Computed values

## a-In-Zn-O (cation ratio In:Zn = 1:3), O atom (bonded to 1 In and 3 Zn; 2.15 Å from the defect) at an O vacancy holding two H (charge +2; as one H on metal and a hydroxyl; the missing O was bonded to 3 In and 1 Zn; nearest metals Zn at 2.1 Å, In at 2.1 Å, In at 2.2 Å, In at 2.7 Å and Zn at 2.8 Å)
HSE06 on r2SCAN geometries results
remark: such values missed their lab check; a learned potential made the glass
quadrupole coupling C_Q of ¹⁷O: 4.79 MHz